Crystal, Case, Method, Remark, Shortest Rh-Rh internuclear distance in the cluster [Å], Shortest interatomic distance to O in the surface [Å], Bader charge transfer from the cluster to the support (positive when the cluster loses electrons) [e], "ms of the cluster (Hirshfeld, net) [μB]", "Metal–support adhesion energy of the whole cluster, with the free cluster held in its adsorbed shape (positive if bound) [eV]"
Rh_6/IrO2(110) (clean surface), "lowest-energy 2D structure, lying flat", r2SCAN+rVV10, the thin slab distorts, 2.43, 2.00, 2.05, 0.1, 14.15